Calculated properties

Formula, Space group, Functional, Imaginary part of the interband dielectric function averaged over 800–2500 nm, Average 700–1350 nm optical absorption per particle volume for a small spherical nanoparticle in water [μm² per μm³], Average 400–700 nm optical absorption per particle volume for a small spherical nanoparticle in water [μm² per μm³]
Pr-Pd-Au compound PrPd₂Au₄, I4/mmm, DFT-r2SCAN, 41.1, 4.3, 20.0